Within r²SCAN, NbIrZn2 (F-43m) is found to have a bulk modulus divided by modulus of rigidity of 5.72, a P-wave velocity VP of 4.56 km s⁻¹, a shear sound velocity of 1.72 km s⁻¹, an average speed of sound of 1.95 km s⁻¹, a Debye temperature (ΘD) of 236 K and a κL,min of 0.74 W/(m·K).

Within r²SCAN, the Sc-Hf-Al compound ScHf2Al2 (P4/mbm) (remark: metallic, and in good metals electrons carry most of the heat) is found to have a bulk modulus divided by modulus of rigidity of 1.49, a P-wave velocity VP of 5.19 km s⁻¹, a shear sound velocity of 3.09 km s⁻¹, an average speed of sound of 3.42 km s⁻¹, a Debye temperature (ΘD) of 375 K and a κL,min of 0.86 W/(m·K).

Within r²SCAN, the Ba-Sr-Au-In compound BaSrAu2In2 (P-3m1) (remark: metallic, and in good metals electrons carry most of the heat) is found to have a bulk modulus divided by modulus of rigidity of 3.23, a P-wave velocity VP of 2.71 km s⁻¹, a shear sound velocity of 1.27 km s⁻¹, an average speed of sound of 1.43 km s⁻¹, a Debye temperature (ΘD) of 138 K and a κL,min of 0.31 W/(m·K).

C11H11N3O2S (P-1) was studied in r2SCAN+rVV10, where its bulk modulus divided by modulus of rigidity equals 2.90, its P-wave velocity VP equals 3.43 km s⁻¹, its shear sound velocity equals 1.67 km s⁻¹, its average speed of sound equals 1.88 km s⁻¹, its Debye temperature (ΘD) equals 263 K and its κL,min equals 0.83 W/(m·K).

Within r2SCAN+rVV10, BaPdZrTe3 (P21/m) (remark: metallic, and in good metals electrons carry most of the heat) is found to have a bulk modulus divided by modulus of rigidity of 2.11, a P-wave velocity VP of 3.42 km s⁻¹, a shear sound velocity of 1.84 km s⁻¹, an average speed of sound of 2.06 km s⁻¹, a Debye temperature (ΘD) of 199 K and a κL,min of 0.42 W/(m·K).

the Sc-Co-Rh compound Sc6Co5Rh (Cmmm) was studied in r²SCAN (remark: metallic, and in good metals electrons carry most of the heat), where its bulk modulus divided by modulus of rigidity equals 1.61, its P-wave velocity VP equals 5.75 km s⁻¹, its shear sound velocity equals 3.35 km s⁻¹, its average speed of sound equals 3.72 km s⁻¹, its Debye temperature (ΘD) equals 442 K and its κL,min equals 1.1 W/(m·K).

the Sr-Ca-Pd compound Sr2Ca3Pd2 (C2/m) was studied in r²SCAN (remark: metallic, and in good metals electrons carry most of the heat), where its bulk modulus divided by modulus of rigidity equals 2.01, its P-wave velocity VP equals 3.37 km s⁻¹, its shear sound velocity equals 1.84 km s⁻¹, its average speed of sound equals 2.05 km s⁻¹, its Debye temperature (ΘD) equals 191 K and its κL,min equals 0.38 W/(m·K).

cesium sodium iridium oxide (Cs3NaIrO6) (R-3c) was studied in r²SCAN, where its bulk modulus divided by modulus of rigidity equals 2.21, its P-wave velocity VP equals 3.32 km s⁻¹, its shear sound velocity equals 1.77 km s⁻¹, its average speed of sound equals 1.97 km s⁻¹, its Debye temperature (ΘD) equals 218 K and its κL,min equals 0.52 W/(m·K).

the Mg-Ti-Ga compound MgTi2Ga2 (P4/mbm) was studied in r²SCAN (remark: metallic, and in good metals electrons carry most of the heat), where its bulk modulus divided by modulus of rigidity equals 1.37, its P-wave velocity VP equals 6.35 km s⁻¹, its shear sound velocity equals 3.86 km s⁻¹, its average speed of sound equals 4.27 km s⁻¹, its Debye temperature (ΘD) equals 495 K and its κL,min equals 1.2 W/(m·K).

Cu2SiTe3 (Imm2) was studied in r2SCAN+rVV10, where its bulk modulus divided by modulus of rigidity equals 2.23, its P-wave velocity VP equals 4.12 km s⁻¹, its shear sound velocity equals 2.18 km s⁻¹, its average speed of sound equals 2.44 km s⁻¹, its Debye temperature (ΘD) equals 246 K and its κL,min equals 0.54 W/(m·K).

the Hf-Zr-Al compound HfZrAl6 (I4mm) was studied in r²SCAN (remark: metallic, and in good metals electrons carry most of the heat), where its bulk modulus divided by modulus of rigidity equals 1.23, its P-wave velocity VP equals 6.67 km s⁻¹, its shear sound velocity equals 4.17 km s⁻¹, its average speed of sound equals 4.59 km s⁻¹, its Debye temperature (ΘD) equals 531 K and its κL,min equals 1.3 W/(m·K).

copper fluoride (Cu2F5) (P-1) was studied in r²SCAN, where its bulk modulus divided by modulus of rigidity equals 1.77, its P-wave velocity VP equals 4.43 km s⁻¹, its shear sound velocity equals 2.51 km s⁻¹, its average speed of sound equals 2.80 km s⁻¹, its Debye temperature (ΘD) equals 366 K and its κL,min equals 1.0 W/(m·K).

wurtzite zinc monoselenide was studied in r²SCAN, where its bulk modulus divided by modulus of rigidity equals 2.20, its P-wave velocity VP equals 4.45 km s⁻¹, its shear sound velocity equals 2.37 km s⁻¹, its average speed of sound equals 2.64 km s⁻¹, its Debye temperature (ΘD) equals 278 K and its κL,min equals 0.64 W/(m·K). As measured, ZnSe (F-43m) has a longitudinal speed of sound of 4.58 km/s, a transverse speed of sound of 2.46 km/s and a Debye temperature of 271.7 K (calorimetric, extrapolated to 0 K).

Within r²SCAN, the Sr-Cu-In compound SrCuIn6 (P4/mmm) (remark: metallic, and in good metals electrons carry most of the heat) is found to have a bulk modulus divided by modulus of rigidity of 2.41, a P-wave velocity VP of 3.36 km s⁻¹, a shear sound velocity of 1.74 km s⁻¹, an average speed of sound of 1.94 km s⁻¹, a Debye temperature (ΘD) of 196 K and a κL,min of 0.44 W/(m·K).

the Sc-Zr compound ScZr5 (Cm) was studied in r²SCAN (remark: metallic, and in good metals electrons carry most of the heat), where its bulk modulus divided by modulus of rigidity equals 1.94, its P-wave velocity VP equals 5.03 km s⁻¹, its shear sound velocity equals 2.78 km s⁻¹, its average speed of sound equals 3.10 km s⁻¹, its Debye temperature (ΘD) equals 322 K and its κL,min equals 0.72 W/(m·K).

C9H4Cl6O4 (P21) was studied in r2SCAN+rVV10, where its bulk modulus divided by modulus of rigidity equals 1.67, its P-wave velocity VP equals 3.32 km s⁻¹, its shear sound velocity equals 1.91 km s⁻¹, its average speed of sound equals 2.13 km s⁻¹, its Debye temperature (ΘD) equals 260 K and its κL,min equals 0.67 W/(m·K).

Mg4TeSe3 (R3m) was studied in r2SCAN+rVV10, where its bulk modulus divided by modulus of rigidity equals 2.93, its P-wave velocity VP equals 4.44 km s⁻¹, its shear sound velocity equals 2.15 km s⁻¹, its average speed of sound equals 2.42 km s⁻¹, its Debye temperature (ΘD) equals 238 K and its κL,min equals 0.53 W/(m·K).

Within r²SCAN, lanthanum bismuth rhodium oxide (La2BiRhO6) (P21/c) is found to have a bulk modulus divided by modulus of rigidity of 3.34, a P-wave velocity VP of 5.28 km s⁻¹, a shear sound velocity of 2.44 km s⁻¹, an average speed of sound of 2.75 km s⁻¹, a Debye temperature (ΘD) of 337 K and a κL,min of 0.96 W/(m·K).

Within r²SCAN, the Y-Sc-Pt compound YSc4Pt5 (P4/mmm) (remark: metallic, and in good metals electrons carry most of the heat) is found to have a bulk modulus divided by modulus of rigidity of 2.98, a P-wave velocity VP of 4.31 km s⁻¹, a shear sound velocity of 2.07 km s⁻¹, an average speed of sound of 2.33 km s⁻¹, a Debye temperature (ΘD) of 263 K and a κL,min of 0.68 W/(m·K).

Within r2SCAN+rVV10, C4H10N2O10Zn (C2/c) is found to have a bulk modulus divided by modulus of rigidity of 4.22, a P-wave velocity VP of 4.13 km s⁻¹, a shear sound velocity of 1.75 km s⁻¹, an average speed of sound of 1.98 km s⁻¹, a Debye temperature (ΘD) of 286 K and a κL,min of 1.0 W/(m·K).

calcium zirconium trioxide (P4mm) was studied in r²SCAN, where its bulk modulus divided by modulus of rigidity equals 5.19, its P-wave velocity VP equals 6.04 km s⁻¹, its shear sound velocity equals 2.36 km s⁻¹, its average speed of sound equals 2.68 km s⁻¹, its Debye temperature (ΘD) equals 330 K and its κL,min equals 1.0 W/(m·K).

Within r2SCAN+rVV10, C11H12ClN3O (P-1) is found to have a bulk modulus divided by modulus of rigidity of 2.39, a P-wave velocity VP of 3.95 km s⁻¹, a shear sound velocity of 2.05 km s⁻¹, an average speed of sound of 2.29 km s⁻¹, a Debye temperature (ΘD) of 325 K and a κL,min of 1.0 W/(m·K).

Within r²SCAN, Y5Al (C2/m) (remark: metallic, and in good metals electrons carry most of the heat) is found to have a bulk modulus divided by modulus of rigidity of 1.59, a P-wave velocity VP of 4.37 km s⁻¹, a shear sound velocity of 2.56 km s⁻¹, an average speed of sound of 2.84 km s⁻¹, a Debye temperature (ΘD) of 271 K and a κL,min of 0.54 W/(m·K).

the Au-In-Ga compound AuInGa (P4/nmm) was studied in r²SCAN (remark: metallic, and in good metals electrons carry most of the heat), where its bulk modulus divided by modulus of rigidity equals 3.42, its P-wave velocity VP equals 3.28 km s⁻¹, its shear sound velocity equals 1.51 km s⁻¹, its average speed of sound equals 1.70 km s⁻¹, its Debye temperature (ΘD) equals 182 K and its κL,min equals 0.46 W/(m·K).

Pd2Cu5Au (I4/mmm) was studied in r²SCAN (remark: metallic, and in good metals electrons carry most of the heat), where its bulk modulus divided by modulus of rigidity equals 3.11, its P-wave velocity VP equals 4.57 km s⁻¹, its shear sound velocity equals 2.17 km s⁻¹, its average speed of sound equals 2.44 km s⁻¹, its Debye temperature (ΘD) equals 307 K and its κL,min equals 0.89 W/(m·K).

Within r2SCAN+U, YBi2FeO6 (R3) is found to have a bulk modulus divided by modulus of rigidity of 3.02, a P-wave velocity VP of 3.87 km s⁻¹, a shear sound velocity of 1.85 km s⁻¹, an average speed of sound of 2.08 km s⁻¹, a Debye temperature (ΘD) of 256 K and a κL,min of 0.72 W/(m·K).

Within r2SCAN+rVV10, In4GeSb2Te (I-42m) is found to have a bulk modulus divided by modulus of rigidity of 2.12, a P-wave velocity VP of 3.64 km s⁻¹, a shear sound velocity of 1.96 km s⁻¹, an average speed of sound of 2.19 km s⁻¹, a Debye temperature (ΘD) of 202 K and a κL,min of 0.40 W/(m·K).

the Ta-Fe-Pt compound Ta4FePt (P4/mcc) was studied in r²SCAN (remark: metallic, and in good metals electrons carry most of the heat), where its bulk modulus divided by modulus of rigidity equals 2.93, its P-wave velocity VP equals 4.53 km s⁻¹, its shear sound velocity equals 2.19 km s⁻¹, its average speed of sound equals 2.46 km s⁻¹, its Debye temperature (ΘD) equals 287 K and its κL,min equals 0.76 W/(m·K).

Within r²SCAN, Be3Cd4Si3O12Te (P-43n) is found to have a bulk modulus divided by modulus of rigidity of 2.77, a P-wave velocity VP of 6.24 km s⁻¹, a shear sound velocity of 3.08 km s⁻¹, an average speed of sound of 3.46 km s⁻¹, a Debye temperature (ΘD) of 430 K and a κL,min of 1.2 W/(m·K).

Within r²SCAN, the Mn-Ir compound MnIr8 (I4/mmm) (remark: metallic, and in good metals electrons carry most of the heat) is found to have a bulk modulus divided by modulus of rigidity of 1.58, a P-wave velocity VP of 5.41 km s⁻¹, a shear sound velocity of 3.17 km s⁻¹, an average speed of sound of 3.52 km s⁻¹, a Debye temperature (ΘD) of 434 K and a κL,min of 1.1 W/(m·K).

the Zr-Ru-Pd-Bi compound Zr2RuPdBi2 (I-42d) was studied in r²SCAN, where its bulk modulus divided by modulus of rigidity equals 2.42, its P-wave velocity VP equals 4.41 km s⁻¹, its shear sound velocity equals 2.28 km s⁻¹, its average speed of sound equals 2.55 km s⁻¹, its Debye temperature (ΘD) equals 270 K and its κL,min equals 0.63 W/(m·K).

Within r2SCAN+U, lanthanum yttrium chromium oxide (LaY3Cr4O12) (Pm) is found to have a bulk modulus divided by modulus of rigidity of 1.96, a P-wave velocity VP of 7.51 km s⁻¹, a shear sound velocity of 4.14 km s⁻¹, an average speed of sound of 4.62 km s⁻¹, a Debye temperature (ΘD) of 614 K and a κL,min of 1.8 W/(m·K).